First-principles data

PBEsol on r2SCAN geometries run on a-Al₂O₃ between two TaN(001) contacts, model's 31 Al atoms bonded to four O in the amorphous Al2O3 in a stack (remark: atoms' shifts narrowly missed their lab check; one small model of the interface; the stack has a lower, rebuilt form; the shift's zero is unsure by a few tenths of an eV; the frozen core made Al's shifts 12% off in test molecules) finished: mean initial-state Al 2p binding-energy shift (relative to the mean line 3 to 5.5 Å from the metal in the amorphous Al2O3) = -0.04 eV, lowest initial-state Al 2p binding-energy shift (relative to the mean line 3 to 5.5 Å from the metal in the amorphous Al2O3) = -0.75 eV, highest initial-state Al 2p binding-energy shift (relative to the mean line 3 to 5.5 Å from the metal in the amorphous Al2O3) = 0.54 eV